## O-precovered W(110) (θ = 0.5 ML, threefold hollows, 2×1 structure), full inhibitor layer of butanethiol (bound by BuSH → C4H9S* + ½ H2), 1.70 nm² cell, 5.3 molecules per nm²
r2SCAN+rVV10 results
diameter of the widest opening once the most weakly held molecule is removed: 2.2 Å
fraction of the surface covered by the molecules' van der Waals spheres: 0.99
diameter of the widest opening: 0.4 Å
mean height of the molecules' top atoms above the surface: 6.5 Å

## TiN(100) (clean surface), full inhibitor layer of tris(dimethylamino)(methyl)silane (bound by SiMe(NMe2)3 → SiC7H20N3* + ½ H2), 1.78 nm² cell, 1.1 molecules per nm²
r2SCAN+rVV10 results
remark: its electronic state is in doubt; this layer may not form
diameter of the widest opening once the most weakly held molecule is removed: 9.6 Å
fraction of the surface covered by the molecules' van der Waals spheres: 0.67
diameter of the widest opening: 4.4 Å
mean height of the molecules' top atoms above the surface: 5.5 Å

## amorphous HfO2 with 6.7 OH per nm², full inhibitor layer of butylsilane (bound by SiH3(nBu) + H* → SiC4H11* + H2), 1.19 nm² cell, 4.2 molecules per nm²
r2SCAN+rVV10 results
remark: one patch of a glass that a learned potential made; this layer may not form
diameter of the widest opening once the most weakly held molecule is removed: 1.7 Å
fraction of the surface covered by the molecules' van der Waals spheres: 0.97
diameter of the widest opening: 1.0 Å
mean height of the molecules' top atoms above the surface: 6.0 Å

## bare Mo(110), full inhibitor layer of hexanethiol (bound by HexSH → C6H13S* + ½ H2), 1.54 nm² cell, 5.9 molecules per nm²
r2SCAN+rVV10 results
diameter of the widest opening once the most weakly held molecule is removed: 0.0 Å
fraction of the surface covered by the molecules' van der Waals spheres: 1
diameter of the widest opening: 0.0 Å
mean height of the molecules' top atoms above the surface: 10.2 Å

## pristine Rh(111), full inhibitor layer of butanethiol (bound by BuSH → C4H9S* + ½ H2), 0.99 nm² cell, 7.0 molecules per nm²
r2SCAN+rVV10 results
diameter of the widest opening once the most weakly held molecule is removed: 2.2 Å
fraction of the surface covered by the molecules' van der Waals spheres: 1
diameter of the widest opening: 0.1 Å
mean height of the molecules' top atoms above the surface: 8.0 Å